Simulation summary

Compound	System	Method	Remark	Smallest bond length d(Mo–Mo) [Å]	max. Mo-Mo bond distance [Å]	Substrate–adsorbate bond distance d(Mo–O) [Å]	Substrate–adsorbate bond distance d(Mo–C) [Å]
bare Mo(110) slab	surface Mo atom (bonded to 10 Mo, and to O and C of the adsorbate; 0.1 Å above the adsorbate-free surface's top heavy atom; one of 3 alike) beside intact adsorbed W(CO)6, areal coverage of 0.89 per square nanometer	r²SCAN+rVV10	partly dissociated, with a bond stretched by over 18%	2.65	3.30	2.12	2.30